First-principles data

Task: estimate the r2SCAN + harmonic transition-state theory result for DB_In (back bonds to 2 P + 1 O) near the Al$_{2}$O$_{3}$/InP interface on the In-terminated (001) face of InP (0.5 Å into the InP from interface 1, the upper cation-terminated (001) face of InP against Al2O3, total charge 0, reaction: In• + HCl → In-Cl + H) (remark: one path at one site in one model; the released atom ends up bonded, not free; a higher saddle may be missing; only H's modes are counted; no tunnelling; not checked against measurements).
Answer: kinetic isotope effect on the forward rate, hydrogen over deuterium (at 125 °C) 1.6 and kinetic isotope effect on the forward rate, hydrogen over deuterium (at 400 °C) 1.5

Q: What does RPBE//rev-vdW-DF2 give for the reaction RhF6* → RhF5* + F* on Rh(111) precovered with 5.0 C2H5 per nm² (1.01 nm² cell)?
A: The activation barrier from the adsorbed reactant is 0.79 eV.

Task: estimate the LAK on r2SCAN geometries result for an O atom (bonded to 3 In; 2.93 Å from the defect) at an O vacancy holding one H (charge +1; as H on metal; the missing O was bonded to 1 In and 2 Zn; nearest metals Zn at 1.9 Å, Zn at 2.0 Å, In at 2.3 Å, Zn at 2.8 Å and Zn at 3.1 Å) in In-Ga-Zn oxide (amorphous, 5:1:6 metal atomic ratio) (remark: such values missed their lab check; a learned potential made the glass; includes a lasting rearrangement of the glass).
Answer: quadrupole coupling C_Q of ¹⁷O 5.00 MHz

Q: What does r2SCAN+rVV10//rev-vdW-DF2 give for the reaction TaH(NH2)Cp2* → Ta(NH2)Cp2* + H* on N-terminated ε-TaN(10-11) (remark: the same calculation in rev-vdW-DF2 missed its lab check; an adsorbate's ring lies on the surface, and has nearly left its metal)?
A: The activation barrier from the adsorbed reactant is 0.89 eV.

Q: What does PBEsol on r2SCAN geometries give for nickel diffusion by exchange with a vacancy in PtAl$_{2}$ (space group Fm-3m, No. 225) (on the Al sublattice, in a pair with one Al vacancy) (remark: the same calculation in r2SCAN missed its lab check)?
A: The activation energy of diffusion at a fixed vacancy concentration is 0.90 eV.

Q: What does PBEsol on r2SCAN geometries give for the recoil ejection of AlCl2 from the surface of initially bare Al(100), then modified (added Cl: 18.9 per nm²) (kick along the outward normal to the group AlCl2 as a whole, which has 2 Al-Cl bonds to the surface and whose Al lies 1.30 Å below the highest atom, 1.27 nm² cell at 0 K) (remark: the same calculation in r2SCAN missed its lab check on differences between elements' cohesive energies)?
A: The frozen-atom removal energy (to take neutral AlCl2 far away with every atom frozen) is 2.41 eV.

Task: estimate the HSE06 on r2SCAN geometries result for an O atom (bonded to 4 Zn at 1.93 to 2.03 Å) in amorphous In-Zn mixed oxide with a molar In-to-Zn ratio of 1:5 (quenched structure 6, no defects) (remark: such values missed their lab check; a learned potential made the glass).
Answer: quadrupole coupling C_Q of ¹⁷O 3.26 MHz

Q: What does r2SCAN+rVV10 give for a gallium-on-germanium substitution in Ge$_{4}$Se$_{3}$S (space group P-1, No. 2) (chemically ordered alloy, 2i lattice site, coordination shell of 1 S and 2 Se with mean radius 2.53 Å)?
A: The distance from the Ga atom to its nearest neighbour, S (charge +1) is 2.26 Å, the displacement of the Ga atom from the lattice site (charge +1) is 0.69 Å, the distance from the Ga atom to its nearest neighbour, S (charge 0) is 2.45 Å and the displacement of the Ga atom from the lattice site (charge 0) is 0.10 Å.

Q: What does HSE06 ΔSCF give for a Ga atom (bonded to 4 O at 1.87 to 1.92 Å; 3.3 Å from the defect's centre; 0.5 Å into the amorphous InGaZnO4 from the interface) at a Ga vacancy with added 2 H (charge +1; 2.0 Å into the amorphous InGaZnO4 from the interface) in a stack of amorphous Al2O3 on amorphous InGaZnO4 (remark: atoms' shifts narrowly missed their lab check; one small model of the interface; includes a wider rearrangement of the stack)?
A: The core-level Ga 2p binding-energy shift (relative to the same atom without the defect) is -0.10 eV.

Task: estimate the r2SCAN result for a Ga atom (bonded to 5 O; 3.26 Å from the defect) at an O vacancy holding one H (charge -1; as H on metal; the missing O was bonded to 1 Ga and 3 Zn; nearest metals Zn at 1.7 Å, Zn at 1.9 Å, Ga at 2.2 Å, Zn at 2.6 Å and Ga at 3.2 Å) in amorphous Ga-Zn mixed oxide with a molar Ga-to-Zn ratio of 1:1 (remark: not checked against measurements; a learned potential made the glass; metals trap two of the electrons; without the cell's charged background, about 0.2 eV higher per unit of positive charge; with the core hole its sign may differ).
Answer: initial-state Ga 1s binding-energy shift (relative to its element's mean in the defect-free film) -0.44 eV and initial-state Ga 1s binding-energy shift (relative to the same atom without the defect) -0.35 eV

Q: What does rev-vdW-DF2 give for Nb_3 cluster on the bare buckled-dimer Si(100) surface in its p(2×2) cell (lowest-energy structure found, unreacted with the surface) (remark: the same calculation in r2SCAN+rVV10 missed its lab check; may include a change of the surface itself; an atom lies within the surface; a much lower form may have been missed; rests on an intact structure that is metastable against reacting with the surface; the program warned about an electronic state; the flat form isn't level)?
A: The binding energy per atom against free atoms (positive if bound) is 6.43 eV.

Q: What does RPBE//r2SCAN+rVV10 give for a neutral Pb atom on Si's site in H-covered Si(001)-2×1, strained by −1.5% in its plane (A = 2.29 nm² per surface cell) (remark: r2SCAN+rVV10 missed its lab check)?
A: The segregation energy from the ninth atomic layer to the top atomic layer (negative if favourable) is -0.26 eV, the segregation energy from the ninth atomic layer to the second atomic layer (negative if favourable) is -0.27 eV, the segregation energy from the ninth atomic layer to the third atomic layer (between the dimer rows) (negative if favourable) is -0.29 eV, the segregation energy from the ninth atomic layer to the third atomic layer (under a dimer row) (negative if favourable) is 0.02 eV, the segregation energy from the ninth atomic layer to the fourth atomic layer (between the dimer rows) (negative if favourable) is -0.25 eV and the segregation energy from the ninth atomic layer to the fourth atomic layer (under a dimer row) (negative if favourable) is 0.17 eV.

Q: What does detailed balance with unit sticking on rev-vdW-DF2 give for Zn(C$_{2}$H$_{5}$)(acac)* on Pt(111) (acac: acetylacetonate) (remark: this method missed its lab check on binding energies; a bond is so stretched that an adsorbate may be little more than its pieces; a pose with a barely broken bond is lower; some starts fell apart, so it may be short-lived)?
A: The log10 of the desorption rate constant in s⁻¹ (200 °C) is -5.8, the log10 of the desorption rate constant in s⁻¹ (300 °C) is -1.3 and the log10 of the desorption rate constant in s⁻¹ (400 °C) is 1.8.

Task: estimate the HSE06 result for a beryllium-on-carbon substitution in 4H-SiC (4H polytype, charge +3, spin 1/2, on the quasi-cubic site of C, about C1 symmetry, nucleus: Si with 3 C at 1.84 to 1.93 Å and 1 Be at 2.37 Å, 3.15 Å from the atom with the most spin) (remark: the isotropic part lacks core polarization).
Answer: principal ²⁹Si hyperfine value (smallest in size) -39.8 MHz, principal ²⁹Si hyperfine value (middle in size) -41.6 MHz and principal ²⁹Si hyperfine value (largest in size) -61.8 MHz

Q: What does r2SCAN+rVV10//rev-vdW-DF2 give for the reaction Co(iPr-amd)2* → Co(iPr-amd)* + iPr-amd* on Si-terminated CoSi2(111) precovered with 6.1 Co per nm² (1.49 nm² cell, iPr-amd: N,N'-diisopropylacetamidinate) (remark: the same calculation in rev-vdW-DF2 missed its lab check on clean surfaces' barriers; DFT didn't follow the whole path; may be bound too weakly, as this method favours another spin; the top lies below the separated reactants or products)?
A: The energy of the transition state relative to the gas-phase reactant is -3.63 eV.

Q: What does PBEsol give for tetragonal (P42/nmc) HfO$_{2}$:Gd with Gd at a cation-site fraction of 6.25% and compensating V_O at an O-site fraction of 1.56% (epitaxial constraint: polar phase (111), biaxial strain 0%, orientation of lowest energy for this phase, 1 SQS, Hf$_{30}$Gd$_{2}$O$_{63}$) (remark: the same calculation in r2SCAN+rVV10 missed its lab check; the tetragonal cell is distorted, and is tetragonal only on average)?
A: The energy relative to the polar Pca21 film is 34.3 meV per formula unit.